Calculated properties

DFT-r2SCAN run on CdIn4Sb4S (space group R3m), (11-20) surface, 6.8 Å film finished: conduction band minimum below the vacuum level = 4.27 eV
HSEsol run on SnGe2(110) (space group Imma), 11.9 Å film, hydrogen-capped (remark: doubtful: this k-mesh is coarse for a metal) finished: conduction band minimum below the vacuum level = 3.57 eV
mBEEF run on barium dicarbide(010) (space group C2/c), 9.4 Å film finished: conduction band minimum below the vacuum level = 1.84 eV
TM run on Sn2S3Te (space group Pmc21), sheet, 1 layer (remark: doubtful) finished: conduction band minimum below the vacuum level = 5.54 eV